{"compound": "L10 NiPd", "method": "PET-OMat-S (machine-learned potential)", "lowest Γ-point phonon frequency excluding acoustic modes (imaginary reported as negative) [cm-1]": 180.5}